Calculated properties

MgMn3C (P4mm) | DFT-r2SCAN | resistivity times mean free path along worst axis 134 ×10⁻¹⁶ Ω m²
orthorhombic RhSi | DFT-r2SCAN | field gradient Vzz (Rh) 6.12 ×10²¹ V/m² | field gradient's asymmetry (Rh) 0.67 | field gradient Vzz (Si) -3.36 ×10²¹ V/m² | field gradient's asymmetry (Si) 0.58
La3Mn2N5 (Immm) | DFT-r2SCAN | formation energy -1.19 eV per atom
F6LiW (P-1) | r2SCAN+U | hole mass (at 24° from [1−11]) 9.7 m_e | hole mass (at 13° from [10−1]) 14 m_e | hole mass (at 12° from [011]) 35 m_e
Li4Ni3Co3O12 (P-1) | r2SCAN+U | volume 9.0 Å³ per atom
HfS6SrU (P-31c) | r2SCAN+rVV10 | mean Bader basin volume (Sr) 19.7 Å³ | mean Bader basin volume (U) 17.3 Å³ | mean Bader basin volume (Hf) 12.2 Å³ | mean Bader basin volume (S) 31.1 Å³
PdSi64 (P-43m) | DFT-r2SCAN | distance to the next valence band 0.00 eV
Sr2YRuO6 (Fm-3m), 99Ru Mössbauer spectrum | DFT-r2SCAN | isomer shift against Ru metal (Ru) 0.15 mm/s | quadrupole coupling (Ru) -0.01 mm/s | field gradient Vzz (Ru) -0.179 ×10²¹ V/m² | field gradient's asymmetry (Ru) 0.00